jadeite (NaAlSi2O6) (C2/c), electrons | r2SCAN + SOC | Seebeck coefficient (1e+18 cm⁻³ doping, 600 K) -478 μV K⁻¹ | Seebeck coefficient (1e+19 cm⁻³ doping, 600 K) -283 μV K⁻¹ | Seebeck coefficient (1e+20 cm⁻³ doping, 600 K) -113 μV K⁻¹
IrBr3 (C2/m), holes | r2SCAN + SOC | Seebeck coefficient (1e+18 cm⁻³ doping, 600 K) 773 μV K⁻¹ | Seebeck coefficient (1e+19 cm⁻³ doping, 600 K) 575 μV K⁻¹ | Seebeck coefficient (1e+20 cm⁻³ doping, 600 K) 376 μV K⁻¹ | Seebeck coefficient (1e+21 cm⁻³ doping, 600 K) 178 μV K⁻¹
β-tin monoselenide (#63), electron transport | r2SCAN + SOC (remark: The undoped crystal's own electrons and holes change the coefficient by 10 μV/K or more up to 10¹⁹ per cm³ at 600 K and up to 10¹⁹ at 900 K, and the second set's often at heavier doping and lower temperature too. Those values, of which some even have their sign reversed, hang on the gap, and on giving electrons and holes the same relaxation time. r2SCAN usually makes a gap too narrow. HSE06 gives these bands a gap of 0.45 eV) | Seebeck coefficient (1e+18 cm⁻³ doping, 600 K) -105 μV K⁻¹ | Seebeck coefficient (1e+19 cm⁻³ doping, 600 K) -266 μV K⁻¹ | Seebeck coefficient (1e+20 cm⁻³ doping, 600 K) -113 μV K⁻¹
Rb4H4Te2O10·10H2O (#2), free holes | HSE06 + SOC (remark: The holes are so heavy that they may hop rather than move in bands, which the calculation assumes) | Seebeck coefficient (1e+18 cm⁻³ doping, 600 K) 793 μV K⁻¹ | Seebeck coefficient (1e+19 cm⁻³ doping, 600 K) 595 μV K⁻¹ | Seebeck coefficient (1e+20 cm⁻³ doping, 600 K) 396 μV K⁻¹ | Seebeck coefficient (1e+21 cm⁻³ doping, 600 K) 195 μV K⁻¹
aluminium phosphate (AlPO4) (#82), electron transport | HSE06 + SOC | Seebeck coefficient (1e+18 cm⁻³ doping, 600 K) -509 μV K⁻¹ | Seebeck coefficient (1e+19 cm⁻³ doping, 600 K) -313 μV K⁻¹ | Seebeck coefficient (1e+20 cm⁻³ doping, 600 K) -135 μV K⁻¹
cobalt oxide hydroxide (CoO2H) (#166), electron transport | HSE06 + SOC | Seebeck coefficient (1e+18 cm⁻³ doping, 600 K) -767 μV K⁻¹ | Seebeck coefficient (1e+19 cm⁻³ doping, 600 K) -569 μV K⁻¹ | Seebeck coefficient (1e+20 cm⁻³ doping, 600 K) -372 μV K⁻¹ | Seebeck coefficient (1e+21 cm⁻³ doping, 600 K) -186 μV K⁻¹
Sr3WO6 (C2/m), holes | r2SCAN + SOC | Seebeck coefficient (1e+18 cm⁻³ doping, 600 K) 793 μV K⁻¹ | Seebeck coefficient (1e+19 cm⁻³ doping, 600 K) 595 μV K⁻¹ | Seebeck coefficient (1e+20 cm⁻³ doping, 600 K) 399 μV K⁻¹ | Seebeck coefficient (1e+21 cm⁻³ doping, 600 K) 219 μV K⁻¹
ZrInAgS4 (#74), electron transport | r2SCAN + SOC (remark: The undoped crystal's own electrons and holes change the coefficient by 10 μV/K or more up to 10¹⁸ per cm³ at 900 K, and the second set's often at heavier doping and lower temperature too. Those values hang on the gap, and on giving electrons and holes the same relaxation time. r2SCAN usually makes a gap too narrow. HSE06 gives these bands a gap of 1.45 eV) | Seebeck coefficient (1e+18 cm⁻³ doping, 600 K) -486 μV K⁻¹ | Seebeck coefficient (1e+19 cm⁻³ doping, 600 K) -293 μV K⁻¹ | Seebeck coefficient (1e+20 cm⁻³ doping, 600 K) -133 μV K⁻¹ | Seebeck coefficient (1e+21 cm⁻³ doping, 600 K) -85 μV K⁻¹